First-principles data

HSE06 ΔSCF predicts that an O atom (bonded to 1 H at 1.00 Å, 1 Zn at 1.87 Å and 1 In at 2.03 Å; bonded to the added H; 5.1 Å into the amorphous InGaZnO4 from the interface) at W on Ga's site with added H (charge +4; 5.9 Å into the amorphous InGaZnO4 from the interface) in a stack of amorphous InGaZnO4 capped with amorphous SiO2 (model no. 2) (remark: atoms' shifts narrowly missed their lab check; one small model of the interface; includes a wider rearrangement of the stack) has a ΔEB(O 1s) referenced to the average line position inside the a-InGaZnO4 layer without the defect of 1.81 eV.
RPBE ΔSCF on r²SCAN+rVV10 geometries predicts that a Cl atom (bonded to 3 Mo of the surface) of reacted HfCp2Cl2 (split into C10H9ClHf (on Mo), H (on Mo) and Cl (on Mo)) on clean Mo(110) (coverage 0.89 × 10¹⁴ cm⁻²) (remark: its lab check passed, but had no case like this; other products may be lower) has a binding energy of the Cl 2p3/2 photoemission line (zero at the Fermi level, calibrated using one measured line) of 199.39 eV.
ωB97M-V/SMD//B3LYP-D4 with no outer waters gives [Zn(C2H3N4)(H2O)5]⁺(aq) (octahedral, singlet, ligand bound by 1 ring N; ligand, in any protonation state: 3-amino-1,2,4-triazole) a highest occupied molecular orbital (HOMO) energy of -9.155 eV, a LUMO energy (may be a diffuse state) of 0.432 eV, an implicit solvation energy of -345.1 kJ/mol and a μ about the COM of 14.26 D.
r2SCAN gives a Ru_{Al} center in alpha-aluminum oxide (total magnetic moment 1 μB for q = -4 and 0 μB for q = -5) (remark: one charge is never the lowest (negative U); an unsure charge correction; this method missed its lab check) a (5-/4-) thermodynamic transition level above the valence band edge of 6.77 eV and a (5-/4-) thermodynamic transition level below the conduction band edge of 0.38 eV.